[r2SCAN] Na3AlP2 (No. 72): density = 1.96 g/cm³, energy above competing phases = -67 meV/atom, cohesive energy = 2.92 eV/atom [experiment: density 1.94 g/cm³ (orthorhombic, X-ray density)]
[DD-r2SCANH with spin-orbit coupling] Cu2CdSiTe2Se2 (No. 5): calculated band gap = 1.25 eV
[r2SCAN, at 300 K with vibrations] Sc4Ir2Pd (No. 139): volume at 300 K with vibrations by r2SCAN = 18.70 Å³ per atom
[r2SCAN] BaSrCoN2 (No. 12), (20-1) surface plane: surface energy = 0.32 J/m²